Compound & Symmetry & experiment & Functional & Remark & ΔE$_{f}$ [eV per atom] \\
\hline
Ba3SrTa2O9 & P-3m1 & - & r2SCAN & - & -3.31 \\
alpha-CsCl & Pm-3m & formation enthalpy = -433 kJ/mol, or -2.244 eV/atom (CsCl type, 298 K) & revPBE & doubtful: it includes the strain energy of another functional's geometry & -1.82 \\
orthorhombic Sn$_{2}$ZnO$_{5}$ & Cmcm, orthorhombic & - & PBEsol & - & -1.63 \\
orthorhombic TaW & Ama2, orthorhombic & - & PBE & doubtful: it includes the strain energy of another functional's geometry & 0.08 \\